We ran scalar-relativistic r²SCAN on the isolated neutral Zn–Sr diatomic system (lowest electronic state found) and found that its energy of the HOMO with the atoms 2 Å apart is -3.21 eV, its energy of the HOMO with the atoms 2.2 Å apart is -3.15 eV, its energy of the HOMO with the atoms 2.4 Å apart is -2.93 eV, its energy of the HOMO with the atoms 2.6 Å apart is -2.74 eV, its energy of the HOMO with the atoms 2.8 Å apart is -3.22 eV and its energy of the HOMO with the atoms 3 Å apart is -3.28 eV. When the isolated neutral Ni–Pb diatomic system (lowest electronic state found) is calculated with scalar-relativistic r²SCAN, the energy of the HOMO with the atoms 1.4 Å apart is -4.31 eV, the energy of the HOMO with the atoms 1.5 Å apart is -4.05 eV, the energy of the HOMO with the atoms 1.6 Å apart is -4.28 eV, the energy of the HOMO with the atoms 1.8 Å apart is -4.58 eV, the energy of the HOMO with the atoms 2 Å apart is -4.31 eV and the energy of the HOMO with the atoms 2.2 Å apart is -4.29 eV. We ran scalar-relativistic r²SCAN on the isolated neutral Al–Zn diatomic system (lowest electronic state found) and found that its energy of the HOMO with the atoms 1.1 Å apart is -5.52 eV, its energy of the HOMO with the atoms 1.2 Å apart is -5.30 eV, its energy of the HOMO with the atoms 1.3 Å apart is -5.10 eV, its energy of the HOMO with the atoms 1.4 Å apart is -4.93 eV, its energy of the HOMO with the atoms 1.5 Å apart is -4.78 eV and its energy of the HOMO with the atoms 1.6 Å apart is -4.66 eV. When the isolated neutral Mg–Ar diatomic system (lowest electronic state found) is calculated with scalar-relativistic r²SCAN, the energy of the HOMO with the atoms 0.4 Å apart is -6.19 eV, the energy of the HOMO with the atoms 0.45 Å apart is -3.96 eV, the energy of the HOMO with the atoms 0.5 Å apart is -4.90 eV, the energy of the HOMO with the atoms 0.6 Å apart is -3.25 eV, the energy of the HOMO with the atoms 0.7 Å apart is -3.83 eV and the energy of the HOMO with the atoms 0.8 Å apart is -3.57 eV.